Computed values

spin-polarised G0W0 from HSE06 predicts that CaMn2As2 (P-3m1) (start: HSE06) has a separation between the conduction band edge and the lowest unoccupied d level in G₀W₀ starting from HSE06 of 0.00 eV.